Si(OEt)4 adsorbed on α-quartz SiO2(0001) with 9.7 geminal silanols per nm², non-dissociative adsorption, θ = 0.70 nm⁻² by r2SCAN+rVV10 -> smallest H-acceptor separation among surface-donated O-H···O hydrogen bonds 1.71 Å, largest change in carbon-oxygen bond length on adsorption 0.024 Å, largest change in silicon-oxygen bond length on adsorption -0.016 Å